{"formula": "zincblende ZnTe", "xc": "AMSET without the carriers' screening of phonons (r2SCAN's bands fitted to HSE06's, with spin-orbit coupling)", "conductivity with 10¹⁹ electrons per cm³ at 600 K by AMSET [S/cm]": 266, "mobility with 10¹⁹ electrons per cm³ at 600 K by AMSET [cm²/(V s)]": 166}